Calculated properties

At the r²SCAN level, LaLi3N2 [P-3m1] shows a net magnetic moment μ of 0.0 μB per atom. According to r2SCAN+rVV10, Zn3Mg2CuLi4Rb5TeS9 [P1] has a density ρ of 3.49 g/cc, a formation energy ΔE_cp relative to the most competing phases of 26 meV/atom and an E_coh of 3.46 eV/atom. At the r²SCAN level, Hf5TiC6 [C2/m] shows an adsorption energy E_ads of O at the r2SCAN level of -0.19 eV. According to HSE, TiZnCuKSe3S [Ama2] has a calculated VBM–CBM gap of 2.5 eV. According to r²SCAN, Tl2Sc6Sb3Te6 [P-31m] has a net magnetic moment μ of 0.0 μB per atom. According to r2SCAN+U, PtNi3O8 [P4332] has a bulk modulus K of 117 GPa. According to r2SCAN+rVV10, AlGa2NaAs2Te2 [P-4m2] has a density ρ of 4.45 g/cc, a formation energy ΔE_cp relative to the most competing phases of 69 meV/atom and an E_coh of 3.32 eV/atom. At the r²SCAN level, a neutral vacant oxygen site (Vac_O) in Ta3Bi7O18 [P1] shows a net magnetic moment of the vacancy supercell relative to the pristine supercell of 0.00 μ_B. At the HSE06, as a correction to r2SCAN+rVV10 level, the Bi3AsO6 (010) surface [P-1] (against: water) shows a HSE06 depth of the valence band maximum below the vacuum level of 6.44 eV and an electron affinity χ calculated with HSE06 of 3.05 eV. At the r²SCAN level, the Pt3Mg2Sc2 (001) surface [I4/mmm] shows a WF of 3.0 eV. At the r2SCANh level, PdZn8Cd15Mg8O32 [C2/m] shows a calculated band gap including spin-orbit coupling of 1.08 eV, a density ρ of 7.02 g/cc and a formation energy ΔE_cp relative to the most competing phases of 94 meV/atom. According to r2SCAN+U, W12GaY11O48 [Cm] (remark: the magnetic order is undecided) has a net magnetic moment μ of 0.2 μB per atom.